DFT results

* hafnium oxide (HfO2) (Pca21), point defect Cr(Hf), growth conditions chosen to minimise the dopant's formation energy, chemical potentials of -4.49 eV (Cr) and -9.15 eV (Hf) referenced to the elements: r2SCAN with HSE06 band edges (remark: not checked against measurements) formation energy in the -4 charge state with the Fermi level at the valence band maximum 19.64 eV, defect formation energy at mid-gap 0.41 eV
* a-Ta2O5 (4.7 OH/nm²), reaction O-H* + Hf(OiPr)4 → O-Hf(OiPr)3* + iPrOH (Hf(OiPr)4 = tetraisopropoxohafnium), 1.27 nm² surface unit cell: HSE06-D3(BJ)//r2SCAN+rVV10 (remark: not checked against measurements; one patch of a glass that a learned potential made; the path is probably at a poor site; the slab has a lower form) ΔE_rxn (separated reactants → adsorbed products) -2.31 eV, reaction energy from the separated reactants to the separated products -1.68 eV, reaction energy including product desorption, relative to the separated reactants, with the surface annealed -2.32 eV, desorption energy E_des of the gas-phase product 0.63 eV
* O vacancy decorated with 2 F atoms near the amorphous Al2O3/amorphous InGaZnO4 interface, 2.4 angstroms inside the InGaZnO4 (amorphous) from interface 1: r2SCAN (remark: one site in one model; shallow levels aren't counted) thermodynamically stable charge state for all Fermi levels in the gap of amorphous InGaZnO4 0.00 e
* a-Si:H with 10 at.% H (H12Si108 model), reaction Si-H + H2 → Si-H + H2 of one molecule with one Si-H bond, at one 1.5 Å bond picked for a low transition state, with the attacked Si bonded to 1 H and 3 Si, and the leaving H to 1 Si: r2SCAN on r2SCAN+rVV10 geometries (remark: barely checked against measurements; a learned potential made the glass; other bonds change too; probably about 0.2 eV too low, to judge by coupled cluster on molecules; the highest of 2 saddles; a higher saddle may lie on the way) barrier height from the molecule's lowest-energy configuration adjacent to the bond 0.73 eV